α-PbO2-type TiO2 with 4 Sb for Ti and 1 Ti vacancy in 12 formula units, lowest arrangement found, stress-free by LDA (remark: the same calculation in r2SCAN+rVV10 missed its lab check; the rutile cell can't hold a distortion that may lower it; these methods wrongly put other TiO2 phases below rutile; the α-PbO2-type cell's phonons weren't tested) → energy relative to the rutile phase -30.9 meV per formula unit
anatase-type TiO₂ with Ti-site co-doping by 1 Nd and 1 Ta per 16 formula units, lowest-energy configuration found, zero stress by r2SCAN+rVV10 (remark: this method missed its lab check; the rutile cell is partly reconstructed; the rutile cell can't hold a distortion that may lower it; these methods wrongly put other TiO2 phases below rutile) → energy relative to the rutile phase 8.2 meV per formula unit
anatase TiO₂ co-doped with 1 B substituting for Ti and 1 interstitial H per 16 formula units, lowest-energy configuration found, zero stress by HSE06 on r2SCAN+rVV10 geometries (remark: the same calculation in r2SCAN+rVV10 missed its lab check; the rutile cell can't hold a distortion that may lower it; these methods wrongly put other TiO2 phases below rutile) → energy relative to the rutile phase -61.5 meV per formula unit